Simulation summary

| Crystal | Space group | Case | Functional | Remark | Work function Φ [eV] |
|---|---|---|---|---|---|
| La₂FeSnO₆ | R3̄, No. 148 | (112̄0) face, 8.7 Å slab | HSE06 | not the ground state; doubtful: the cell's symmetry or starting geometry may have kept it from a lower structure | 4.7 |
| CaYSeS | R3m | (11-20) surface, 4.0 Å film | HSE06 | - | 2.6 |
| V₂WFe | Fm3̄m, No. 225 | (110) face, 6.2 Å slab | LDA | doubtful | 4.7 |
| Cu₂In | Cmcm, No. 63 | (001) face, 4.3 Å slab | HSE06 | - | 4.4 |
| Ir (iridium) | - | film, in (0001) orientation,, approximately 13 Å thick, with Pt on the outermost Ir sites | GGA-PBEsol | - | 5.7 |
| SrPt₂ZnGe | - | film, in (100) orientation,, approximately 9 Å thick, indexed in the unit cell of the ordered structure | GGA-PBEsol | - | 3.8 |
| CaMnNiP₂ | I4̄m2, No. 119 | (100) face, 3.8 Å slab | GGA-PBEsol | - | 3.5 |
| V₂RhPd₂ | I4/mmm, No. 139 | (001) face, 9.4 Å slab | r²SCAN | - | 4.3 |